Calculated properties

Q: What does DFT (PBEsol) give for orthorhombic Sn2TiZr(100) surface in Pmn21 (4.2 Å thin film)?
A: The density of states within about 0.2 eV of the Fermi energy is 0.903 states/eV per atom.

Q: What does DFT (PBEsol) give for the (110) surface of VCrAs2 in Pmc21 (14.4 Å film)?
A: The density of states within about 0.2 eV of the Fermi energy is 0.749 states/eV per atom, the spin polarization P close to the Fermi level is -7.62 % and the maximum local spin moment is 1.584 Bohr magnetons.

Q: What does r²SCAN+D3(BJ) give for a 2D sheet of monoclinic ZrNbS2Te2 in P2/m (layer count 2) (remark: doubtful: the k-mesh, or the interpolation on it, may be too coarse)?
A: The density of states within about 0.2 eV of the Fermi energy is 0.556 states/eV per atom.

Task: estimate the DFT (PBE) result for a (001) film of VC (about 8 Å thick).
Answer: density of states within about 0.2 eV of the Fermi energy 0.600 states/eV per atom